Compound & Space group & Case & Functional & Remark & Result \\
\hline
HgRb$_2$GeSe$_4$ & I$\bar{4}$ & (100) slab, 15.5 Å thick film & DFT-PBEsol & - & surface energy 0.17 J/m² \\
Ba3CaRu2O9 & P63/mmc & Cl substituting for O (next to 1 Ru), 1 in 18 & DFT-r2SCAN & not the ground state; doubtful: the moment doesn't fit the electron count, so bands are partly filled on this k-mesh & net spin moment of the cell 7.198 μB; largest spin moment on one atom 1.476 μB \\
Ca2RhIn8 & P4/mmm & neutral Rh-on-In antisite (site 3 of 3), 33-atom cell, from the pure elements & SOGGA & doubtful: it includes the strain energy of another functional's geometry & defect formation energy 1.03 eV \\
IrMo3RuW3 & R3, rhombohedral & Ru_{Ir} (q = 0) defect, 32 atoms/cell & DFT-PBEsol & - & density of states within about 0.4 eV of the Fermi level 0.997 states/eV per atom \\
YPd9In2 & P4/mmm & neutral Pd vacancy (site 2 of 4), 24-atom cell & DFT-PBEsol & - & density of states within about 0.4 eV of the Fermi level 0.648 states/eV per atom \\
ScZr5Ru4 & P4/mmm & - & PET-OMat-S (machine-learned potential) & - & bulk modulus 119 GPa \\
Pt$_2$V$_2$S$_3$Se$_5$ & P1 & - & r²SCAN+rVV10 & - & largest spin moment on one atom 1.189 μB \\
AgPdPtB & R3m & - & DFT-PBEsol & - & volume 13.9 Å³ per atom \\
AgYCa$_2$ & P4mm & (110) slab, 12.9 Å thick film & DFT-r2SCAN & - & surface energy 0.67 J/m² \\
IrFeTiHf & F$\bar{4}$3m & neutral hafnium-on-iridium antisite defect, supercell of 32 atoms & SCAN+rVV10 & - & density of states within about 0.4 eV of the Fermi level 0.580 states/eV per atom; spin polarisation near the Fermi level 24.47 %; net spin moment of the cell 8.817 μB; largest spin moment on one atom 1.729 μB \\
Sc4Al3N7 & Cm & neutral Al vacancy (site 1 of 3), 42-atom cell & DFT-HSE06 & doubtful: the moment doesn't fit the electron count, so bands are partly filled on this k-mesh & theoretical widest gap near the Fermi level 1.206 eV; theoretical gap between filled and empty levels 0.000 eV; net spin moment of the cell 2 μB; largest spin moment on one atom 0.373 μB \\
ZnCs2Cl2F3 & Cmmm, #65 & - & SevenNet-l3i5 (machine-learned potential) & - & bulk modulus 21 GPa \\